formula  symmetry  case  functional  result
Ti2Ir2CoCuAl2  P-4m2, tetragonal  spin spiral, turn angle 120°  DFT (PBEsol)  density of states within about 0.4 eV of the Fermi level 0.581 states/eV per atom; largest spin moment on one atom 0.987 μB; energy relative to the parallel start 20.86 meV per Co atom
ordered YAs0.125P0.375Sb0.5  I4/mmm, tetragonal  -  TPSS  density of states within about 0.4 eV of the Fermi level 0.126 states/eV per atom